Calculated properties

LiCaB<sub>9</sub> [P4/mmm]
functional: DFT-r2SCAN
bulk modulus: 148 GPa

CaTi<sub>2</sub>O<sub>4</sub> [Cmcm], (130) surface plane
functional: DFT-r2SCAN
r2SCAN energy change on adsorption of CH<sub>4</sub> without dissociation: -0.11 eV

CeMoO<sub>4</sub>Cl [C2/m]
functional: DFT-r2SCAN
elastic shear modulus: 17 GPa
tensile modulus: 48 GPa

PtSi2 [Fm-3m]
functional: RPBE
remark: on (111)
potential of zero charge (RPBE): -0.34 V
RPBE electric double-layer capacitance: 14.9 μF/cm²

Y10Ga2TeS7 [Pm], (10-2) surface
functional: DFT-PBEsol
γ<sub>surf</sub>: 0.76 J/m^2

LaNiGa3 [Pmma], no spin
functional: DFT-r2SCAN
ρ: 7.06 g cm⁻³
cohesive energy (E<sub>coh</sub>): 3.97 eV per atom
electronic density of states at the Fermi level N(E<sub>F</sub>): 0.565 per eV per atom

Ba2Au2Si [Cmcm]
functional: DFT-r2SCAN
magnetization M: 0.00 Bohr magnetons per atom

LuIn3 [Pm-3m], interstitial H
functional: MS2
ΔM<sub>tot</sub> of the cell on adding one H atom: 0.00 μB

Ca<sub>6</sub>La<sub>6</sub>Ga<sub>18</sub>GeO<sub>6</sub>S<sub>35</sub> [P1]
functional: DFT-HSE06
formation enthalpy: -1.55 eV per atom

24R-silicon carbide, copper at an interstitial site (Cu<sub>i</sub>)
functional: the study of a defect (r²SCAN, against HSE06's band edges)
ΔH<sub>f</sub> of the defect at E<sub>F</sub> = E<sub>VBM</sub> + E<sub>g</sub>/2 in its most favorable growth limit: 4.46 eV
Cu_i formation energy (E<sub>F</sub> at midgap, elemental Cu reference): 4.46 eV

Ta<sub>2</sub>BC [Cmcm]
functional: DFT-r2SCAN
ρ: 14.12 g cm⁻³
signed distance to the hull of all other phases (positive above): 47 meV/atom
cohesive energy (E<sub>coh</sub>): 8.13 eV per atom
electronic density of states at the Fermi level N(E<sub>F</sub>): 0.33 per eV per atom

Nb<sub>3</sub>Co<sub>2</sub>Au<sub>3</sub> [P4mm]
functional: DFT-r2SCAN
formation enthalpy: -0.10 eV per atom

Ta<sub>2</sub>WPd [P4/nmm]
functional: DFT-r2SCAN
formation enthalpy: -0.24 eV per atom

BaMgGe [P4/nmm]
functional: DFT-r2SCAN
area-weighted mean surface energy from the Wulff construction: 0.52 J/m^2
dominant facet family's share of the equilibrium crystal shape (ECS) area: 49 %
flatness of the crystal's equilibrium form: 2.4
elongation ratio of the Wulff shape: 1
ECS sphericity: 0.82
energy of formation of a 5 nm nanocrystal: -0.507 eV per atom

SnGe<sub>2</sub>O<sub>4</sub> [P4<sub>2</sub>/mbc]
functional: DFT-r2SCAN
formation enthalpy: -1.44 eV per atom

AgCd8 [I4/mmm], (211) surface
functional: DFT-r2SCAN
γ<sub>surf</sub>: 0.52 J/m^2

ordered Cs<sub>2</sub>CuMgGaSe<sub>2.5</sub>S<sub>1.5</sub> [C2]
functional: HSEsol
magnetization M: 0.00 Bohr magnetons per atom

MgBe<sub>3</sub>Po<sub>2</sub>Te<sub>2</sub> [P-4m2], hydrogen at an interstitial site (H<sub>i</sub>)
functional: the study of a defect (r²SCAN+rVV10, against HSE06's band edges)
ΔH<sub>f</sub> of the defect at E<sub>F</sub> = E<sub>VBM</sub> + E<sub>g</sub>/2 in its most favorable growth limit: 1.38 eV

ScIn<sub>3</sub>S<sub>6</sub> [R3]
functional: DFT-PBEsol
elastic shear modulus: 27 GPa
tensile modulus: 72 GPa

lithium orthotantalate [C2/m]
functional: DFT-r2SCAN
ρ: 5.90 g cm⁻³
signed distance to the hull of all other phases (positive above): 8 meV/atom
cohesive energy (E<sub>coh</sub>): 5.71 eV per atom

Nb5VO15 [Cc]
functional: DFT-r2SCAN
magnetization M: 0.00 Bohr magnetons per atom

ThAsS [P4/nmm]
functional: DFT-r2SCAN
bulk modulus: 103 GPa

TaFeP [Pnma], (112) surface plane, no spin
functional: r²SCAN+rVV10
work function φ: 4.49 eV

Ta<sub>9</sub>Sn<sub>3</sub>N<sub>4</sub> [P-31m], (0001) surface plane
functional: DFT-PBEsol
work function φ: 4.67 eV

Ni<sub>13</sub>OsZn<sub>6</sub>Ga<sub>4</sub> [P1]
functional: DFT-r2SCAN
cell volume per atom: 11.7 Å^3/atom

Sr<sub>2</sub>Pt<sub>2</sub>Al [P3<sub>1</sub>21]
functional: DFT-r2SCAN
formation enthalpy: -0.95 eV per atom

W<sub>2</sub>NiPt<sub>3</sub> [Pm]
functional: DFT-r2SCAN
bulk modulus: 305 GPa

Ba<sub>6</sub>Ca<sub>2</sub>HgSe<sub>3</sub>O<sub>18</sub> [Immm]
functional: derived from HSE06, and from the study of doping limits (r²SCAN, against HSE06's band edges)
doping-limit window width: 0.10 eV

CuVO<sub>4</sub> [C2/c]
functional: r²SCAN+U
cell volume per atom: 12.4 Å^3/atom

Co<sub>3</sub>RuPd<sub>2</sub> [P2<sub>1</sub>/m], (100) surface plane
functional: DFT-r2SCAN
remark: on the Pd side of (100), next to Co
r2SCAN final-state (FS) energy of H<sub>2</sub>O split into neighbouring adsorbates: -1.31 eV

Ba<sub>3</sub>In<sub>2</sub>WO<sub>9</sub> [P-3m1]
functional: DFT-r2SCAN
ρ: 7.42 g cm⁻³
signed distance to the hull of all other phases (positive above): 8 meV/atom
cohesive energy (E<sub>coh</sub>): 5.57 eV per atom

Nb<sub>3</sub>Ir<sub>2</sub>B<sub>4</sub> [Immm], (121) surface plane
functional: DFT-r2SCAN
γ<sub>surf</sub>: 2.39 J/m^2